DFT (PBEsol) gives the lithium silver silicide LiAg2Si (Fm-3m) (constrained to the LiCu2Si lattice) a density of states within about 0.2 eV of the Fermi level of 0.191 states/eV per atom, a mean Fermi velocity of 12.50 10⁵ m/s, a Drude plasma energy (mean over directions) of 8.318 eV and a resistivity times mean free path, ρλ (mean over directions) of 8.980 10⁻¹⁶ Ω m².